DFT results

With harmonic transition-state theory on rev-vdW-DF2, we obtain for the reaction Ru(PhEt)(chd)* + O* → Ru(cyclo[C(CHCH3)CHCHCHCHCH])(chd)* + OH* on Ru(0001) precovered with 5.0 O per nm² (1.59 nm² cell, PhEt: ethylbenzene, chd: 1,3-cyclohexadiene) (remark: this method missed its lab check on clean surfaces' barriers; may be too fast, as any rise to the separated fragments isn't counted) a log10 of the forward rate constant in site⁻¹ s⁻¹ at 200 °C and unit coverages of -0.9, a log10 of the forward rate constant in site⁻¹ s⁻¹ at 300 °C and unit coverages of 1.7 and a log10 of the forward rate constant in site⁻¹ s⁻¹ at 400 °C and unit coverages of 3.5. With harmonic transition-state theory on r2SCAN+rVV10//rev-vdW-DF2, we obtain for *COH → *CO + *H over Mo(321) (remark: the same calculation in rev-vdW-DF2 missed its lab check on barriers) a log₁₀ of the forward rate constant k_f (s⁻¹) at 200 °C of 8.9, a log₁₀ of the forward rate constant k_f (s⁻¹) at 300 °C of 9.6, a log₁₀ of the forward rate constant k_f (s⁻¹) at 400 °C of 10.1 and a log10 of the reverse rate constant in s⁻¹ at 300 °C, per site at unit coverages of -3.0.